body-centered cubic Au
functional: PET-OMAD-S (machine-learned potential)
energy relative to the face-centred cubic (fcc) structure: 20.02 meV per atom